First-principles data

Crystal, Symmetry, System, Method, Remark, Result
wurtzite AlN, P63mc, "C on N's site next to Ge on Al's site, charge +1, spin 1/2, about Cs symmetry, nucleus: Al with 4 N at 1.88 to 1.93 Å, 4.81 Å from the atom with the most spin", DD-PBE0 on HSE06 geometries, the isotropic part lacks core polarization, a_iso(²⁷Al) 3.27 MHz; axial part b of the aluminum-27 hyperfine interaction (A∥ = A_iso + 2b) 1.38 MHz
amorphous In-Zn oxide (In:Zn = 1:2), -, "O atom (neighbours Zn at 1.93 Å (which has 4 O), Zn at 2.00 Å (3 O), In at 2.15 Å (5 O), Zn at 2.45 Å (6 O); 2.92 Å from the defect) at interstitial H (charge -1; as H on metal; nearest metals Zn at 1.6 Å, Zn at 1.8 Å, Zn at 2.5 Å, In at 2.9 Å and Zn at 3.3 Å)", LAK on r²SCAN geometries, such values missed their lab check; a learned potential made the glass; usually not the lowest form at this charge, NQCC C_Q for ¹⁷O 2.54 MHz; asymmetry parameter η of the electric field gradient tensor 0.32
hydrolytic Si–N scission by the acid H3O⁺(aq) in a Si(NHSiH3)(OH)2-NHSiH3 cluster representing silicon nitride, -, "associative attack at 1 molar etchant, with 3 more water molecules included explicitly", PBE0-D3(BJ)/SMD//B3LYP-D4, this method missed its lab check, "G(INT3, adduct) − G(separated reactants) at 25 °C 42.7 kJ mol⁻¹; ΔG_IM4 relative to the sum of the isolated reactants (adduct, T = 25 °C) -0.9 kJ mol⁻¹"
the reaction Ir(acac)(CO)2* → Ir(CH3C(O)CC(CH3)O)(CO)2* + H* on Ir(111) precovered with 5.0 C2H5 per nm², -, "1.61 nm² cell, acac: acetylacetonate", rev-vdW-DF2, "this method missed its lab check on clean surfaces' barriers; the barrier may be too low, as DFT didn't follow the whole path; DFT didn't follow the whole path", "barrier height from the adsorbed reactant to the transition state 1.99 eV; apparent activation barrier, referenced to the gas-phase reactant 0.58 eV"
Ge atom migration along the coincidence-matched Rh(111)/TiN(111) heterointerface with Ti-terminated TiN, -, "surface cell ratio 16:13, misorientation 13.9°, ε1 = -0.4% and ε2 = -0.4% in TiN", r2SCAN meta-GGA, this method missed its lab check; an idealized interface, relative stability of substitutional Ge (energy above the lowest-energy Ge state there) 0.00 eV
aminated monoclinic-phase HfO2(001) surface with 3.8 nm⁻² bridging NH2 plus 3.8 nm⁻² bridging OH, -, "band of the Mo-O stretch of O bonded to Hf and Mo (mixed with the wag of NH2 bonded to two Hf; one mode per cell) at the reacting site after the step N-H* + MoO2Cl2 → N-MoO2Cl* + HCl, 1.1 nm² surface cell", r²SCAN+rVV10, such values missed their lab check in r2SCAN+rVV10; the product may have lower forms, harmonic normal-mode frequency 797 cm^-1
anatase TiO2 (I41/amd) with Sn at 6.25% of the Ti positions and a dopant density of 1.8 × 10²¹ /cm³, -, "periodic dopants in charge state q = 0, undoped lattice parameters from r2SCAN, w/o SOC", HSE06 on r²SCAN geometries, not checked against measurements, "change in VBM energy due to doping, with the host atom cores as reference -0.030 eV; Bloch spectral weight of the VB edge 99 %; Sn character of the VBM 0.1 %; change in CBM energy due to doping, with the host atom cores as reference 0.065 eV; Bloch spectral weight of the CB edge 85 %; Sn-projected weight of the conduction-band edge 0.1 %"
wurtzite-type GaN with beryllium substituted on 16.7% and germanium on 16.7% of the cation sites, -, "stress-free, Ga32Be8Ge8N48 SQS supercell, one configuration, monodomain", DFT-LDA, the same calculation in r2SCAN+rVV10 missed its lab check, "piezoelectric modulus d33 2.2 pm/V; piezoelectric modulus d31 -1.2 pm/V; piezoelectric modulus d15 -2.5 pm/V; d33,f of a substrate-clamped film along the c axis 1.67 pm/V"
amorphous In-Ga mixed oxide with a molar In-to-Ga ratio of 3:1, -, O atom (of those within 4 Å) whose 1s level changes most at an O vacancy (charge 0), LAK with a full core hole on r²SCAN geometries, such values missed their lab check; a learned potential made the glass; some sites may ionize in a larger cell; some sites aren't minima in HSE06; some sites include a lasting rearrangement of the glass, "photon energy at which the O K-edge cross-section first reaches 0.25 Mb, averaged over the 3 sites bonded to 3 In and 1 Ga (1 eV broadening, calibrated to the measured ZnO peak) 531.67 eV; O K-edge onset for O bonded to 4 In (σ = 0.25 Mb, 1 eV broadening, calibrated to expt. ZnO peak, avg. of 5 sites) 531.13 eV; photon energy at which the O K-edge cross-section first reaches 0.25 Mb, averaged over the 3 sites bonded to 1 In and 2 Ga (1 eV broadening, calibrated to the measured ZnO peak) 531.81 eV; center of gravity of the O K-edge absorption from 528 to 548 eV (mean of 28 sites, 1 eV broadening, energy scale calibrated to the measured ZnO peak) 538.31 eV; lowest of 28 site-resolved oxygen K-edge absorption centroids (taken from 528 to 548 eV, spectra broadened by 1 eV and calibrated to the experimental ZnO peak) 537.62 eV"
monoclinic ZrO2, P21/c, "Cl on O's site next to interstitial F, charge -1, spin 1/2, on the O site with 3 Zr at a mean 2.09 Å, about C1 symmetry, nucleus: O with 4 Zr at 2.12 to 2.27 Å, 2.12 Å from the atom with the most spin", r²SCAN on HSE06 geometries, in a test radical the isotropic part was over 25% off the all-electron value, isotropic hyperfine interaction with the oxygen-17 nucleus -2.80 MHz; anisotropic ¹⁷O hyperfine coupling constant b (A∥ = a + 2b) -5.89 MHz
V2AlC, P63/mmc, "migration of the oxygen interstitial, (001) in-plane diffusion, highest-lying saddle configuration, oxygen neighboured by 2 Al and 1 V", r2SCAN meta-GGA, -, lower vibrational energy ħω of O perpendicular to the migration path (host atoms fixed) 58 meV; upper local-mode energy ħω_⊥ of oxygen transverse to the path (frozen host) 72 meV
HfSiO4, I41/amd, "zinc substituting for hafnium, N↑ − N↓ equivalent to 1 μB at q = -1 and 0 μB at q = -2", HISS, one charge is never the lowest (negative U); this method missed its lab check, trap level Et − Ev (-1/-2) 1.60 eV; trap depth Ec − Et (-1/-2) 6.60 eV
"Ru(acac)3* -> Ru(acac)2* + acac* on Ru(0001), CH3 precoverage 5.0 per nm²", -, "1.59 nm² cell, acac: acetylacetonate", rev-vdW-DF2, "this method missed its lab check on clean surfaces' barriers; the barrier may be too high, as the path starts above the reactants' lowest state; a lower path may have been missed", "barrier height from the adsorbed reactant to the transition state 2.01 eV; apparent activation barrier, referenced to the gas-phase reactant 0.86 eV"
"amorphous multicomponent oxide with In, Ga and Zn cations in a mole ratio of 2:1:2", -, "O atom (bonded to 2 In and 2 Ga; 3.38 Å from the defect) at an O vacancy (charge 0; the missing O was bonded to 2 In and 1 Zn; nearest metals In at 1.9 Å, Zn at 2.3 Å, Zn at 2.6 Å, In at 2.7 Å and Zn at 3.2 Å)", HSE06 on r²SCAN geometries, such values missed their lab check; a learned potential made the glass; it may ionize in a larger cell, NQCC C_Q for ¹⁷O 4.03 MHz
Nb substituting for Mo next to F substituting for S in free-standing single-layer 2H-MoS2, -, -, rev-vdW-DF2, such values missed their lab check, trap level Et − Ev (0/-1) 1.85 eV; trap depth Ec − Et (0/-1) -0.12 eV; CTL (0/-1) w.r.t. vacuum -4.31 eV
otherwise bare GaN(11-20), -, "reaction NH3(g) + C2H5* → NH2* + C2H6(g) (exchange with a surface group; the molecule's H atom bonds to the surface group's C atom, and the rest of the molecule stays on the surface) at a surface Ga atom, H* on an N next to the site, 1.14 nm² cell", ωB97M-V//r²SCAN+rVV10, not checked against measurements; the barrier may be largely the molecule's release from another site, transition state energy with respect to the isolated reactants 0.30 eV; ΔE‡_rev (adsorbed products) 0.44 eV